DFT results

Within r2SCAN-D4//ωB97X-D3(BJ), electron-impact ion-pair formation from gas-phase CH₂(SiH₃)₂ giving rearranged SiH₃CHSiH₃⁺ and H⁻ (parent molecule: 1,3-disilapropane) (remark: not checked against measurements) is found to have a thermochemical threshold energy at 0 K of 9.73 eV.
MoO₂Br₂ adsorbed on Mo(110) with an Zn precoverage of 14.3 nm⁻² (in-plane cell area 1.12 nm²) was studied in rev-vdW-DF2 (remark: this method missed its lab check on clean surfaces), where its adsorption energy (negative if bound) equals -1.32 eV.
The band of the rock of NH2 bonded to Al (the higher in wavenumber of 2 such; one mode per cell) at the reacting site after the step N-H* + Hf(NMe2)4 → N-Hf(NMe2)3* + HNMe2 on AlN(101̄0) with NH₂ and H coadsorbed one per site on all first-layer Al and N atoms respectively (in-plane cell area of 0.9 nm²) was studied in r2SCAN+rVV10 (remark: not checked against measurements; noisy force constants; the product may have lower forms; less sure, as it couples to atoms that were held), where its infrared intensity (per cell, field normal to the surface) equals 0.6 km/mol.
gaseous BBr3(OMe2) (name: tribromo(dimethyl ether)boron) was studied in ωB97M-V//ωB97X-D3(BJ), where its change in the cation's energy on relaxing from the neutral's geometry equals -0.51 eV.
A freestanding 1.21 nm (110) film of rhodium [Fm3̄m, cubic] (9 layers of atoms, upper face decorated with ordered chlorine adatoms (9.8 nm⁻²), J ∥ [11̄0], T = 300 K) was studied in PBEsol on rescaled r2SCAN geometries (remark: not checked against measurements; functionals differ widely on its moments; the adsorbed atoms are so close that they probably repel and overlap), where its ballistic conductance per width (Fermi level shifted by -0.2 eV) equals 23.4 G₀/nm, its ballistic conductance per width (Fermi level shifted by -0.1 eV) equals 23.7 G₀/nm, its ballistic conductance per width (Fermi level shifted by +0.1 eV) equals 26.1 G₀/nm and its ballistic conductance per width (Fermi level shifted by +0.2 eV) equals 26.2 G₀/nm.
gaseous Sn(GeH3)Cl3 (name: trichloro(germyl)tin) was studied in ωB97M-V//ωB97X-D3(BJ), where its Cl 3p share of the orbital emptied by vertical ionization equals 50 %, its Ge 4p share of the orbital emptied by vertical ionization equals 27 %, its Sn 5p share of the orbital emptied by vertical ionization equals 8 %, its H 1s share of the orbital emptied by vertical ionization equals 7 %, its share of the orbital emptied by vertical ionization that lies outside the free atoms' occupied shells equals 4 % and its root-mean-square radius of the orbital emptied by vertical ionization equals 2.4 Å.
Within RPBE on rescaled r2SCAN geometries (VASP), Cd_Au at the ISF on the (111) plane in gold [Fm3̄m, cubic] (remark: not checked against measurements) is found to have a segregation energy (on the site nearest the fault plane, negative if bound) of -0.038 eV.
La,Si-codoped polar orthorhombic (Pca2_1) Hf₀.₅Zr₀.₅O₂ with La on 6.25% and Si on 3.12% of the cation sites and compensating vacancies on 1.56% of the O sites (stress-free, single Zr₁₅Hf₁₄La₂SiO₆₃ special quasirandom structure, collective polarization reversal through the Pbcm intermediate with oxygen crossing the cation planes) was studied in r2SCAN+rVV10 (remark: not checked against measurements; includes an atom's hop to another site), where its switching barrier equals 140.4 meV per formula unit, its energy of the reversed state relative to the start, with the dopants left in place equals 20.7 meV per formula unit and its spontaneous polarization (half the charge switched along c) equals 70.1 μC/cm².
The removal of one surface atom as InF3(g) on HF/InP(110) (2.0 molecules nm⁻² adsorbed on the clean surface) (surface area of 1.47 nm² per cell) was studied in r2SCAN+rVV10 (remark: not checked against measurements; a rebuilt layer, which a real surface needn't reach; an upper bound), where its removal energy (at the easiest site found, with any ligands taken from the surface) equals 4.51 eV.
three-coordinated Si defect (2 × Si, 1 × O neighbors) near the interface of Si(001) with SiO₂ (1.2 Å into the Si from interface 1, total charge -1, reaction: Si-H → bare Si + H in a nearby bond) was studied in r2SCAN + transition-state theory with a kT/h prefactor (remark: one path at one site in one model; a carrier stays in the bands, so the reacting atoms have another charge; the same calculation in HSE06 missed its lab check), where its log10 of the zero-point-corrected forward rate per second (at 125 °C) equals -22.2, its log10 of the zero-point-corrected forward rate per second (at 400 °C) equals -7.7, its log10 of the zero-point-corrected reverse rate per second (at 125 °C) equals 6.8 and its log10 of the zero-point-corrected reverse rate per second (at 400 °C) equals 9.5.
Within optB88-vdW//rev-vdW-DF2, the reaction 3 Ir(CH2CHCH2)(CO)3(g) + 5 SiH3CH3(g) → Ir3Si5(s) + 3 CH3CHCH2(g) + 5/2 C2H4(g) + 9 CO(g) + 17/2 H2(g) (remark: this method missed its lab check, putting depositions too far uphill) is found to have an electronic reaction energy of 3.34 eV, a reaction free energy with each gas at 1 bar (200 °C) of -6.59 eV, a reaction free energy with each gas at 1 bar (300 °C) of -8.45 eV and a reaction free energy with each gas at 1 bar (400 °C) of -10.30 eV.
Within B2GP-PLYP-D3(BJ)//ωB97X-D3(BJ), the gas-phase dissociation TeF6 → TeF5 + F (remark: not checked against measurements) is found to have a bond dissociation energy at 0 K of 4.22 eV.
Within r2SCAN+rVV10, Ni/1H-MoS₂ free-standing monolayer with two adjacent top-face S monovacancies (one Ni atom) (in its adsorbed configuration, reached from the upper face) is found to have a Bader charge of Ni of 0.01 e, a Hirshfeld moment of Ni of 0.00 μB, a net spin moment of 0 μB and a shortest Ni-Mo distance of 2.43 Å.
An In atom (neighbours O at 2.14, 2.15, 2.17, 2.17 and 2.41 Å; nearest metal Ga at 3.15 Å; 2.27 Å from the defect) at an O vacancy (charge +1; the missing O was bonded to 3 In and 1 Zn; nearest metals In at 2.1 Å, Zn at 2.2 Å, In at 2.3 Å, In at 2.5 Å and Ga at 3.3 Å) in a-InGaZnO (In:Ga:Zn = 2:1:1) was studied in LAK on r2SCAN geometries (remark: not checked against measurements; a learned potential made the glass; it may ionize in a larger cell; the isotropic part lacks core polarization; this form is never the stable one in HSE06), where its isotropic ¹¹⁵In hyperfine coupling equals 1193 MHz, its principal ¹¹⁵In hyperfine value (smallest in size) equals 1166 MHz, its principal ¹¹⁵In hyperfine value (middle in size) equals 1168 MHz and its principal ¹¹⁵In hyperfine value (largest in size) equals 1245 MHz.
the gas-phase DEA reaction ScHCl₂ + e⁻ → ScHCl⁻ + Cl was studied in ωB97M-V//ωB97X-D3(BJ) (remark: not checked against measurements; spin-contaminated), where its thermochemical threshold energy at 0 K equals 4.16 eV.
Within a mean-field microkinetic model on RPBE//rev-vdW-DF2 (worse than guessing on published processes), thermal ALD of Al3Ti on Al-terminated Al3Ti(110) from Ti(N(CH3)2)2Cl2, then Al(C2H5)3 (doses: 10 Pa for 2 s then 100 Pa for 10 s, with 5 s purges) (remark: this model missed its lab check; growth from the precursor alone may be false; the model has no sink for the precursor's carbon, so any that stays limits growth; saturation is unsure, as dense layers rebuild the surface; no growth of Al3Ti; that may be false, as this functional puts deposition too far uphill) is found to have a net Al growth per cycle (200 °C) of 0.00 atoms/nm² and a net Ti growth per cycle (200 °C) of 0.00 atoms/nm².
Al-doped tetragonal ZrO₂ (P42/nmc, 6.25% cation substitution, 1.56% of O sites vacant for charge compensation) with dopants sequentially filling adjacent cation planes perpendicular to the b axis of the polar phase (unstrained Zr₃₀Al₂O₆₃ supercell) was studied in r2SCAN+rVV10 (remark: not checked against measurements), where its shortest edge of the pseudocubic cell equals 5.071 Å, its middle edge of the pseudocubic cell equals 5.078 Å and its longest edge of the pseudocubic cell equals 5.130 Å.
Barium on the silicon site (Ba_Si) in 4H-silicon carbide (substitutional site 2a, coordination number 4 with C ligands, mean bond length at the site 1.88 Å) was studied in DD-RSH-CAM, where its highest stable charge equals 2 e and its lowest stable charge equals -2 e.
Nitrogen on the oxygen site (N_O) in α-quartz silica (charge +1, C1 symmetry, local vibrational mode: the only one, an asymmetric Si-N-Si stretch, in a phonon gap) was studied in PBEsol at r2SCAN's lattice (remark: its lab check passed, but had no case like this; may lie within the host's longitudinal optical band), where its harmonic wavenumber equals 947 cm-1.
Within rev-vdW-DF2 with HSE06 band edges, Nb on Ga's site in ZnInGaO4 [R3m] (with the pure elements as reservoirs) (remark: not checked against measurements) is found to have a formation energy with Fermi level in mid gap of -3.13 eV and a most stable charge with Fermi level in mid gap of 2 e.
Within RPBE//rev-vdW-DF2, MoO₂Br_ads → MoO₂_ads + Br_ads on silicon-terminated tetragonal MoSi₂(112) (remark: the surface itself rearranges) is found to have an activation barrier from the adsorbed reactant of 0.19 eV.
Within scalar-relativistic r2SCAN, an isolated system of two neutral manganese atoms (unrestricted formalism, lowest electronic state obtained) is found to have a net number of unpaired spins (1.4 Å apart) of 2, a net number of unpaired spins (1.5 Å apart) of 2 and a net number of unpaired spins (2.2 Å apart) of 10.
Within PBE0-D3(BJ)//ωB97X-D3(BJ), the gas-phase dissociative ionization e⁻ + ScH(NHMe)2 → Sc(NHMe)2⁺ + H + 2 e⁻ (remark: not checked against measurements) is found to have a thermochemical threshold energy at 0 K of 8.50 eV.
The initial uptake of HfCl4 after the inhibitor butylphosphonic acid (100 Pa; a full layer wherever it stays) on Cu(111) (clean) vs. a-TiO₂ (4.1 OH nm⁻²) (gas-phase precursor at a pressure of 10 Pa) was studied in transition-state theory on r2SCAN+rVV10 (no better than guessing on published processes) (remark: this method missed its lab check on sticking probabilities; first steps on ideal surfaces, not a film's selectivity; one patch of a glass that a learned potential made; the limits are for a further step that takes 1 s or no time; this approach missed its lab check on selectivity; uptake on Cu(111) is rough; uptake on TiO2 may be too high), where its lower limit of log10 of the uptake rate on Cu(111) over that on TiO2 (150 °C) equals -15.8, its lower limit of log10 of the uptake rate on Cu(111) over that on TiO2 (250 °C) equals -16.0, its lower limit of log10 of the uptake rate on Cu(111) over that on TiO2 (350 °C) equals -16.1, its upper limit of log10 of the uptake rate on Cu(111) over that on TiO2 (150 °C) equals -8.9, its upper limit of log10 of the uptake rate on Cu(111) over that on TiO2 (250 °C) equals -7.9 and its upper limit of log10 of the uptake rate on Cu(111) over that on TiO2 (350 °C) equals -7.2.
layered hexagonal Al₀.₇₅Sc₀.₂₅N alloyed with In (16.7% of the cation sublattice), flat layers imposed (0 GPa, Al₂₈Sc₁₂In₈N₄₈ quasirandom supercell, single configuration) was studied in HSE06 on r2SCAN+rVV10 geometries (remark: not checked against measurements), where its highest filled level relative to the wurtzite phase's (aligned at the anions) equals 1.04 eV and its lowest empty level relative to the wurtzite phase's (aligned at the anions) equals 0.24 eV.
cobalt interstitial in amorphous SiO₂ (EF at midgap) was studied in PBEsol on r2SCAN geometries (remark: not checked against measurements; a learned potential made the glass), where its most stable charge state equals 1 e.
Within PBEsol + Boltzmann transport with a constant mean free path, TiCuGe [Pnma] (r2SCAN structure, axes b < a < c) (remark: the same calculation in r2SCAN missed its lab check) is found to have an apparent carrier density from the size of the mean Hall coefficient at 295 K of 2.60 ×10²² cm⁻³ and a Hall mobility at 295 K per nm of mean free path of 1.24 cm²/(V s).
Within r2SCAN+rVV10, the etch step *Re + *F → ReF(g) (the Re is an adatom, and takes F from the terrace) on Re(0001) with 1.0 F per nm² on its terrace (1.05 nm² cell) is found to have a zero-point correction to the activation barrier of -0.01 eV.
D022 HfGa₃ was studied in r2SCAN with spin–orbit coupling (remark: not checked against measurements), where its ballistic conductance per area (across the (001) plane) equals 0.462 ×10¹⁵ S/m², its ballistic conductance per area (across the (100) plane) equals 0.522 ×10¹⁵ S/m², its ballistic conductance per area (across the (110) plane) equals 0.476 ×10¹⁵ S/m², its ballistic conductance per area (across the (101) plane) equals 0.521 ×10¹⁵ S/m², its ballistic conductance per area (across the (111) plane) equals 0.480 ×10¹⁵ S/m² and its ballistic conductance per area (mean over all planes) equals 0.495 ×10¹⁵ S/m².
CH₃C(O)₂CHC(CH)O on the (101̄5) surface of ruthenium was studied in rev-vdW-DF2, where its shortest bond from adsorbate C to surface Ru equals 2.02 Å, its shortest bond from adsorbate O to surface Ru equals 1.93 Å, its longest C-C bond length within the adsorbate equals 1.55 Å and its longest C-O bond length within the adsorbate equals 1.44 Å.
Sulfur on the silicon site (S_Si) in titanium disilicide [Fddd, orthorhombic] (a < b < c) was studied in RPBE (remark: not checked against measurements), where its formation energy relative to that of S's most stable site (extreme Ti-rich limit, where a native defect costs no energy) equals 0.00 eV, its formation energy relative to that of S's most stable site (extreme Si-rich limit, where a native defect costs no energy) equals 0.00 eV and its formation energy relative to that of S's most stable site (chemical potentials midway between their two extremes) equals 0.00 eV.
the gas-phase abstraction Si(CH3)3(N(CH3)2) + H → Si(CH2)(CH3)2(N(CH3)2) + H2 was studied in PBE0-D3(BJ)//ωB97X-D3(BJ), where its reaction enthalpy at 298 K equals -5.2 kJ/mol.